SiO2/4H-SiC (polar faces), C atom (bonded to 1 H at 1.09 Å and 3 Si at 1.99 to 2.01 Å; 0.5 Å into the amorphous SiO2 from the interface at the Si face (0001) of 4H-SiC) in a stack by HSE06 (remark: one small model of the interface) => ground-state intrinsic atomic orbital (IAO) charge on the carbon atom -0.78 e